compound & symmetry & case & functional & remark & G0W0 hole injection barrier from rutile TiO2 [eV] & G0W0 quasiparticle barrier height min(Φ_e, Φ_h) from TiO2 (rutile) [eV] \\
\hline
Tm7P3S6(2-1-12) slab & P-31m, #162 & against: TiO2 & band alignment in G0W0 (on r2SCAN's bands) & 4f levels left out & -2.67 & -2.67 \\